1. orthorhombic Al2As6In5P in Imm2, #44, neutral arsenic interstitial, 28-atom host supercell, chemical potentials taken from the elemental phases: r2SCAN formation energy 3.06 eV
2. hexagonal N5Ta4V in P-6m2, #187, neutral oxygen interstitial, 40-atom host supercell, chemical potentials taken from the elemental phases: PBEsol formation energy 4.56 eV
3. triclinic PtSe8Sn2Ti in P1, #1, neutral titanium-on-tin antisite (site 1 of 2), 24-atom host supercell, chemical potentials taken from the elemental phases: GAM (remark: doubtful: it includes the strain energy of another functional's geometry) formation energy -0.85 eV
4. monoclinic Se5TeZn6 in Cm, #8, neutral zinc vacancy (site 5 of 6), 36-atom host supercell, chemical potentials taken from the elemental phases: r2SCAN formation energy 3.36 eV
5. monoclinic C4Nb3Ta5 in Cm, #8, neutral carbon vacancy (next to 3 Nb and 3 Ta), 36-atom host supercell, chemical potentials taken from the elemental phases: PBEsol formation energy 3.10 eV
6. tetragonal CuIr4La2Si3 in P-4m2, #115, neutral silicon vacancy (4-fold site), 30-atom host supercell, chemical potentials taken from the elemental phases: r2SCAN formation energy 2.26 eV
7. tetragonal Hf2RuZn in P4/mmm, #123, neutral ruthenium vacancy, 32-atom host supercell, chemical potentials taken from the elemental phases: r2SCAN formation energy 2.35 eV
8. tetragonal Al3Co2Ru in P4/mmm, #123, neutral ruthenium vacancy, 24-atom host supercell, chemical potentials taken from the elemental phases: r2SCAN formation energy 1.42 eV